First-principles data

Q: What does r2SCAN give for MoSi2-type Zr2Pd (+4.5% shear deformation between [110] and [001])?
A: The N(E) within ~0.2 eV of EF is 0.645 states/eV per atom, the ⟨vF⟩ is 4.481 10⁵ m/s, the strain energy Es is 7.639 meV atom⁻¹ and the shear stress is 2.774 GPa.

Q: What does HSE06+D3(BJ) give for ordered Hf0.5Ti0.5SeTe (Pm, monoclinic) (+1.5% (100) biaxial strain, out-of-plane dimension fixed)?
A: The N(E) within ~0.2 eV of EF is 0.158 states/eV per atom, the strain energy Es is 4.338 meV atom⁻¹ and the average in-plane stress (tensile positive) is 1.751 GPa.

Q: What does r2SCAN+D3(BJ) give for ZrMoS4 (Pm, monoclinic) (+3% (001) biaxial strain, out-of-plane dimension fixed)?
A: The N(E) within ~0.2 eV of EF is 0.631 states/eV per atom, the strain energy Es is 24.35 meV atom⁻¹ and the average in-plane stress (tensile positive) is 6.142 GPa.

Task: estimate the HSE06 result for MgNb2Ir3 (P4/mmm, tetragonal).
Answer: N(E) within ~0.2 eV of EF 0.603 states/eV per atom, shear modulus (VRH average) 60.78 GPa, Hill-averaged Young's modulus 166.6 GPa, elastic stiffness constant C11 253.5 GPa, elastic stiffness constant C12 227.6 GPa and elastic stiffness constant C13 165.3 GPa

Q: What does GFN1-xTB (tight binding) give for Si5C (P3m1, trigonal) (external pressure of 2 GPa)?
A: The N(E) within ~0.2 eV of EF is 0.047 states/eV per atom.

Q: What does BLYP+U give for CaGd2InS (P4/mmm) (remark: not the ground state)?
A: The N(E) within ~0.2 eV of EF is 0.454 states/eV per atom, the spin polarisation of the electronic states near the Fermi level is 20.84 % and the largest atomic spin magnetic moment is 6.981 Bohr magnetons.

Task: estimate the r2SCAN result for BaAuIn2Si (I4mm, tetragonal).
Answer: N(E) within ~0.2 eV of EF 0.310 states/eV per atom, free-carrier plasma energy averaged over all directions 4.321 eV, bare in-plane plasma frequency ωp,ab 4.977 eV, intraband plasma frequency ωp (E ∥ c) 2.544 eV, direction-averaged ρλ 21.93 10⁻¹⁶ Ω m² and (ρλ)_ab 16.83 10⁻¹⁶ Ω m²

Task: estimate the PBEsol result for Ni4AuSn3 (P4/mmm, tetragonal).
Answer: N(E) within ~0.2 eV of EF 0.446 states/eV per atom, shear modulus (VRH average) 29.12 GPa, Hill-averaged Young's modulus 81.90 GPa, elastic stiffness constant C11 190.9 GPa, elastic stiffness constant C12 114.3 GPa and elastic stiffness constant C13 132.7 GPa

Task: estimate the r2SCAN+SOC result for BaZn3Si (R3m, rhombohedral) (lattice fixed to that of BaAu3Si) (remark: doubtful).
Answer: N(E) within ~0.2 eV of EF 0.533 states/eV per atom

Q: What does AM05 give for MnGaGe (P4/nmm, tetragonal) ([100] axis strained uniaxially by -1.6%)?
A: The N(E) within ~0.2 eV of EF is 0.690 states/eV per atom, the spin polarisation of the electronic states near the Fermi level is -54.88 %, the largest atomic spin magnetic moment is 1.725 Bohr magnetons, the strain energy Es is 1.184 meV atom⁻¹ and the σ (uniaxial, tension positive) is -1.762 GPa.
In the lab, unstrained MnGaGe (Cu2Sb type, P4/nmm) shows an ordered moment of 1.66 μB (for Mn, M(I) site).

Q: What does optB86b-vdW give for V2GaC (P6_3/mmc, hexagonal) (+3% (0001) biaxial strain, out-of-plane dimension fixed)?
A: The N(E) within ~0.2 eV of EF is 0.613 states/eV per atom, the strain energy Es is 25.94 meV atom⁻¹ and the average in-plane stress (tensile positive) is 11.07 GPa.

Task: estimate the r2SCAN result for WTaAl2 (Cmmm).
Answer: N(E) within ~0.2 eV of EF 0.564 states/eV per atom and ⟨vF⟩ 5.817 10⁵ m/s

Task: estimate the HSE03 result for MgMnNi4Au2N2 (I4/mmm, tetragonal) (-3% equibiaxial strain in (100)) (remark: not the ground state).
Answer: N(E) within ~0.2 eV of EF 0.155 states/eV per atom, spin polarisation of the electronic states near the Fermi level -18.14 % and largest atomic spin magnetic moment 3.397 Bohr magnetons

Q: What does LDA give for Mg2LuAg (F-43m, cubic) (lattice fixed to that of Mg2LaAg)?
A: The N(E) within ~0.2 eV of EF is 0.711 states/eV per atom and the ⟨vF⟩ is 5.185 10⁵ m/s.

Q: What does HSE06 give for NiIn2 (P4/mmm, tetragonal)?
A: The N(E) within ~0.2 eV of EF is 0.392 states/eV per atom, the ⟨vF⟩ is 9.161 10⁵ m/s, the shear modulus (VRH average) is 40.07 GPa, the Hill-averaged Young's modulus is 104.6 GPa, the elastic stiffness constant C11 is 153.8 GPa and the elastic stiffness constant C12 is 42.43 GPa.

Task: estimate the r2SCAN+SOC result for HfNi6Ga (P4/mmm, tetragonal).
Answer: N(E) within ~0.2 eV of EF 0.741 states/eV per atom

Q: What does r2SCAN give for VMo (Fd-3m, cubic)?
A: The N(E) within ~0.2 eV of EF is 0.841 states/eV per atom, the ⟨vF⟩ is 5.330 10⁵ m/s, the free-carrier plasma energy averaged over all directions is 7.225 eV and the direction-averaged ρλ is 6.380 10⁻¹⁶ Ω m².

Task: estimate the HSE12 result for Ga4N3As (P3m1, trigonal) (-1.5% equibiaxial strain in (10-10)).
Answer: N(E) within ~0.2 eV of EF 0.043 states/eV per atom

Q: What does HSE06 give for YMgAl (Imma, orthorhombic)?
A: The N(E) within ~0.2 eV of EF is 0.552 states/eV per atom.

Q: What does r2SCAN give for SrPb2Bi (P4/mmm)?
A: The N(E) within ~0.2 eV of EF is 0.567 states/eV per atom.

Q: What does AM05 give for TiPtAg (P4/nmm)?
A: The N(E) within ~0.2 eV of EF is 0.440 states/eV per atom.

Q: What does HSE06 give for HgBe3S3Te (R3m)?
A: The N(E) within ~0.2 eV of EF is 0.145 states/eV per atom.

Task: estimate the MS0 result for La7In (Fm-3m, cubic) ([110] axis strained uniaxially by +1.5%).
Answer: N(E) within ~0.2 eV of EF 1.253 states/eV per atom, strain energy Es 0.631 meV atom⁻¹ and σ (uniaxial, tension positive) 0.506 GPa

Task: estimate the MS-PBEl result for WCu4Al (Cmmm, orthorhombic).
Answer: N(E) within ~0.2 eV of EF 0.521 states/eV per atom